First-principles data

| Crystal | Case | Theory | Remark | Lower limit of log_10[R_uptake(W(110))/R_uptake(Si₃N₄)] at 550 °C | Maximum log10 ratio of uptake rates, W(110) over Si₃N₄, at 550 °C (upper bound) |
|---|---|---|---|---|---|
| W(110) (bare) against a-Si₃N₄ terminated by NH₂ at 4.3 per nm² and NH at 4.3 per nm² | initial uptake of MoCl5 after the inhibitor tris(dimethylamino)(methyl)silane (100 Pa; a layer with a one-molecule gap in each cell wherever it stays), precursor at 10 Pa | transition-state theory on rev-vdW-DF2//r2SCAN+rVV10 (no better than guessing on published processes) | this method missed its lab check on sticking probabilities; first steps on ideal surfaces, not a film's selectivity; one patch of a glass that a learned potential made; the limits are for a further step that takes 1 s or no time; the slab has a lower form; this approach missed its lab check on selectivity; uptake on Si3N4 may be too high; uptake on W(110) may be too high | 0.4 | 1.4 |